- cubic Ni (space group Fm-3m, cubic), bound vacancy–boron pair, ferromagnetic, vacancies in equilibrium, under 1 bar each of B2H6 and H2, if no compound forms: RPBE (remark: not checked against measurements; beyond the dilute limit, so only a formal value) log10 of the solubility in B atoms per host atom (400 °C) 1.6, log10 of the solubility in B atoms per host atom (800 °C) 3.8